| formula | system | functional | remark | result |
|---|---|---|---|---|
| NF₃/GaN(101̄0), clean surface | non-dissociative adsorption, θ = 1.01 nm⁻² | r²SCAN+rVV10 | not checked against measurements; at best metastable, as a reacted form is lower in r2SCAN+rVV10 | binding energy to the surface (negative if bound) -0.41 eV |
| Ti(OiPr)4 adsorbed on Ge(100)-(2×1), with one Cl on each dimer atom | non-dissociative adsorption, θ = 0.39 nm⁻² | rev-vdW-DF2//r²SCAN+rVV10 | not checked against measurements | binding energy to the surface (negative if bound) -0.70 eV |
| HCOOH adsorbed on Mo(321) already carrying 6.3 Br adatoms per square nanometre | lateral cell area: 1.11 nm² | rev-vdW-DF2 | this method missed its lab check on clean surfaces | ΔE_ads (negative for stable adsorption) -0.91 eV; change in adsorbate binding energy from the clean surface (positive = weakened, negative = strengthened) 0.86 eV |
| SrO-terminated tetragonal SrTiO₃(001), hydroxylated with 3.3 two-Sr-bridging OH and 3.3 lattice OH per nm², with O₃ adsorbed | non-dissociative adsorption, θ = 0.83 nm⁻² | rev-vdW-DF2//r²SCAN+rVV10 | not checked against measurements; the gap nearly closes, so it's sensitive to the cell and method; the real surface's reconstruction is left out; the surface is metastable, as it has a lower form; at best metastable, as a reacted form is lower in r2SCAN+rVV10 | binding energy to the surface (negative if bound) -0.89 eV |
| MoCl₅ on clean Ta(110) | non-dissociative adsorption, θ = 0.81 nm⁻² | r²SCAN+rVV10 | this method missed its lab check; at best metastable, as a reacted form is lower in r2SCAN+rVV10 | binding energy to the surface (negative if bound) -8.87 eV |
| Hacac adsorbed on Ni/Si-terminated NiSi(010) (axes b < a < c) | Hacac: acetylacetone (enol) | optB88-vdW//rev-vdW-DF2 | the same calculation in rev-vdW-DF2 missed its lab check | ΔE_ads (negative for stable adsorption) -2.26 eV; formation energy w.r.t. CH₄(g) + H₂O(g) + H₂(g) 2.97 eV |
| CoCp2 adsorbed on Al/Co-terminated CoAl(110) | - | RPBE//rev-vdW-DF2 | the same calculation in rev-vdW-DF2 missed its lab check; the program warned about an electronic state | ΔE_ads (negative for stable adsorption) 0.12 eV |
| CH3 adsorbed on Si-terminated tetragonal WSi2(112) precovered with 4.8 CH3 per nm² | lateral cell area: 1.24 nm² | r²SCAN+rVV10//rev-vdW-DF2 | the same calculation in rev-vdW-DF2 missed its lab check on clean surfaces | ΔE_ads (negative for stable adsorption) -1.36 eV; change in adsorbate binding energy from the clean surface (positive = weakened, negative = strengthened) 1.50 eV |
| Ta(NMe2)5 adsorbed on bare Cu(100) | coverage 0.99 per nm², intact | vdW-DF2 | the same calculation in r2SCAN+rVV10 missed its lab check | binding energy to the surface (negative if bound) -0.90 eV |
| RhF6 adsorbed on Rh(111) precovered with 11.9 Al per nm² | 1.01 nm² cell | rev-vdW-DF2 | this method missed its lab check on clean surfaces; it may split as it lands; the search may have missed a lower arrangement of the layer | ΔE_ads (negative for stable adsorption) -8.63 eV; change in adsorbate binding energy from the clean surface (positive = weakened, negative = strengthened) -4.55 eV |
| Cl₂/wz-ZnO(101̄0) (clean) | non-dissociative adsorption, θ = 0.75 nm⁻² | ωB97M-V//r²SCAN+rVV10 | not checked against measurements; at best metastable, as a reacted form is lower in r2SCAN+rVV10 | binding energy to the surface (negative if bound) -0.53 eV |
| BF3 adsorbed on fluorinated anatase TiO2(101), with 5.2 terminal F and 5.2 bridging F per nm² | coverage 0.86 per nm², intact | r²SCAN+rVV10 | not checked against measurements | binding energy to the surface (negative if bound) -0.30 eV |